Calculated properties

We ran PET-OMat-S (machine-learned potential) on NbAlCo<sub>4</sub> in F-43m, #216 (superlattice with a 1 + 1 repeat) and found that its Debye temperature derived from elastic moduli is 431.1 K.

When 1T-TaSe<sub>2</sub> is calculated with MS2, the calculated energy band gap is 0.00 eV. Measurements on TaSe2 (2H, P63/mmc) find a band gap of 0 eV (a metal, no gap).

We ran PBEsol on ErVS4 in I41/amd and found that its calculated density is 4.168 g/cc, its mean distance to the closest neighbouring atom is 2.229 Å, its a-axis lattice constant is 8.827 Å, its unit cell dimension c is 7.087 Å and its mean nearest-neighbour (NN) distance of vanadium for a coordination number of 4 is 2.121 Å.

When La2Ni4InPb in P2/m (2 + 2 superlattice) is calculated with r2SCAN, the D(E) averaged from about 0.4 eV below to about 0.4 eV above E<sub>F</sub> is 0.693 states/eV per atom.

We ran EV93 on Sr<sub>4</sub>Pt<sub>2</sub>AuZn in P-6m2, #187 and found that its D(E) averaged from about 0.4 eV below to about 0.4 eV above E<sub>F</sub> is 0.604 states/eV per atom.

We ran MACE-MPA-0 (machine-learned potential) on PdPtZn<sub>2</sub>O<sub>4</sub> in R-3m, #166 (superlattice with a 1 + 1 repeat) and found that its elastic tensor component C<sub>44</sub> is 30.44 GPa, its polycrystalline Poisson's ratio ν (Hill average) is 0.343, its longitudinal wave velocity of the polycrystalline aggregate is 4.582 km s⁻¹, its speed of sound (shear waves, polycrystal) is 2.241 km s⁻¹ and its Debye temperature derived from elastic moduli is 326.8 K.

We ran PET-OMat-S (machine-learned potential) on FeNiZn<sub>4</sub>CdAg in Pmmm, #47 (superlattice with a 1 + 1 repeat) and found that its formation enthalpy is 0.04 eV/atom.

We ran LDA on ordered TaAs<sub>0.5</sub>P<sub>0.5</sub> in Imm2, #44 (superlattice with a 3 + 3 repeat) and found that its calculated energy band gap is 0.00 eV.

When Ba<sub>2</sub>CaMgCd<sub>2</sub>Sb<sub>2</sub>As<sub>2</sub> in Cm, #8 is calculated with r2SCAN, the calculated energy band gap is 0.64 eV.

When SrY<sub>2</sub>Se<sub>2</sub>S<sub>2</sub> in P2/m, #10 (superlattice with a 1 + 1 repeat) is calculated with vdW-DF3-opt2 (remark: doubtful), the hole effective mass m<sub>h</sub>* harmonically averaged over directions is 0.543 m_0.

We ran MACE-MPA-0 (machine-learned potential) on ZnSnAsP in I2<sub>1</sub>2<sub>1</sub>2<sub>1</sub>, #24 (superlattice with a 1 + 1 repeat) and found that its Debye temperature derived from elastic moduli is 277.6 K.

We ran PBEsol on TaCo<sub>3</sub> in I4/mmm, #139 and found that its D(E) averaged from about 0.4 eV below to about 0.4 eV above E<sub>F</sub> is 1.266 states/eV per atom.

We ran HISS+SOC on a 2D form of PbAt<sub>2</sub> and found that its E<sub>vac</sub> − E<sub>VBM</sub> is 5.89 eV.

We ran HSE06 on BaCaZrPbO6 in Cm (1 + 1 superlattice) and found that its calculated energy band gap is 3.65 eV.

When BeCu2SiSe2S2 in Amm2 (3 + 3 superlattice) is calculated with rMS-RPBEl (remark: doubtful: the cells may differ in a second way, such as a distortion that only some of them made, so their differences needn't come from the stated change), the calculated energy band gap is 0.00 eV.

When ordered Cu<sub>2</sub>Sn<sub>0.5</sub>Ge<sub>0.5</sub>STe<sub>2</sub> in Pmn2<sub>1</sub>, #31 (superlattice with a 2 + 2 repeat) is calculated with PET-OMat-S (machine-learned potential), the formation enthalpy is -0.17 eV/atom.

We ran r2SCAN on Ba<sub>2</sub>PtCu in R3m, #160 and found that its a-axis lattice constant is 4.497 Å, its unit cell dimension c is 25.34 Å, its calculated density is 5.986 g/cc, its mean distance to the closest neighbouring atom is 2.940 Å and its mean nearest-neighbour (NN) distance of copper for a coordination number of 3 is 2.596 Å.

When LaLuO<sub>3</sub> in P2/m, #10 (superlattice with a 1 + 1 repeat) is calculated with HSE06, the hole effective mass m<sub>h</sub>* harmonically averaged over directions is 1.682 m_0.

We ran TM on Nb<sub>6</sub>InSn in P-4m2, #115 (superlattice with a 2 + 2 repeat) (remark: doubtful: it includes the strain energy of another functional's geometry) and found that its formation enthalpy is -0.18 eV/atom.

When cubic perovskite CaNbO<sub>3</sub> is calculated with TPSS, the D(E) averaged from about 0.4 eV below to about 0.4 eV above E<sub>F</sub> is 0.241 states/eV per atom.

We ran r2SCAN on MgAlB<sub>4</sub> in P6/mmm, #191 (superlattice with a 1 + 1 repeat) and found that its D(E) averaged from about 0.4 eV below to about 0.4 eV above E<sub>F</sub> is 0.105 states/eV per atom.

We ran HSE06+D3(BJ) on Nb<sub>2</sub>S in P4/nmm, #129 and found that its calculated energy band gap is 0.00 eV.

We ran MS1 on LaLuK<sub>2</sub>F<sub>8</sub> in P4/mmm, #123 (superlattice with a 1 + 1 repeat) and found that its onset of the high-absorption region (α ≥ 10/μm) is 8.063 eV, its reflectance (589 nm) is 4.309 %, its optical constant n at 589 nm is 1.524, its extinction coefficient at 589 nm is 0.000, its optical constant n at 193 nm is 1.671 and its extinction coefficient at 193 nm is 0.000.

When MoPdCo<sub>2</sub>Ge<sub>2</sub> in P4mm, #99 is calculated with PET-OMat-S (machine-learned potential), the V/N is 13.9 Å3/atom.